Sb_Se in t-Se (1/27 substitution) was studied in PBE+D2 (remark: doubtful), where its net spin magnetization integrated over the cell equals 0.009 μ_B and its largest local spin magnetic moment μ_spin equals 0.001 μ_B.
Within MS2, a neutral Hf vacancy (site 1 of 3) in Hf3ZrO8 (P1) (24-atom cell) is found to have a net spin magnetization integrated over the cell of 4 μ_B and a largest local spin magnetic moment μ_spin of 0.673 μ_B.
S substituting for Br in a sheet of Ge2PBr (1 in 8) was studied in GGA-PBE (remark: doubtful), where its net spin magnetization integrated over the cell equals 0.310 μ_B and its largest local spin magnetic moment μ_spin equals 0.025 μ_B.
Within r²SCAN, Nb_W in ordered W0.5Mo0.5O3 (P4cc) (1/4 substitution) (remark: doubtful: the moment doesn't fit the electron count, so bands are partly filled on this k-mesh) is found to have a net spin magnetization integrated over the cell of 0.556 μ_B and a largest local spin magnetic moment μ_spin of 0.071 μ_B.